Calculated properties

Calculations on the complex formed by a Si vacancy and the H interstitial in zinc blende GeSi (ordered alloy, q = -2, S = 1/2, near-Cs symmetry) with PBEsol on HSE06 geometries yield a net spin on all the Ge atoms of 0.55 electrons, a net spin on all the H atoms of 0.02 electrons and a net spin on all the Si atoms of 0.43 electrons.
Calculations on Ge on the N site in β-N4Si3 (0 charge state, spin-1/2, at the N site with 3 Si neighbors at an average distance of 1.73 Å, near-C_3h symmetry) with hybrid DFT (HSE06) (remark: this charge is never the stable one) yield a net spin on all the Ge atoms of 0.54 electrons, a net spin on all the N atoms of 0.34 electrons and a net spin on all the Si atoms of 0.12 electrons.
With r2SCAN on HSE06 geometries, we obtain for a Ge vacancy in rutile GeO2 in P42/mnm, no. 136 (q = -2, S = 1, ~Ci) a net spin on all the Ge atoms of -0.04 electrons and a net spin on all the O atoms of 2.04 electrons.
With r2SCAN on HSE06 geometries, we obtain for the complex formed by substitutional Ge and the N interstitial in diamond cubic Si (net charge 0, electron spin 1/2, roughly Cs local symmetry) a net spin on all the Ge atoms of 0.00 electrons, a net spin on all the N atoms of 0.02 electrons and a net spin on all the Si atoms of 0.98 electrons.